| Compound | Case | Functional | Total magnesium spin population [electrons] | Total oxygen spin population [electrons] | Total yttrium spin population [electrons] | Total zirconium spin population [electrons] |
|---|---|---|---|---|---|---|
| m-ZrO₂ | Mg_Zr–Y_Zr center, charge 0, spin 1/2, about C1 symmetry | PBEsol on HSE06 geometries | 0.00 | 1.01 | 0.00 | -0.01 |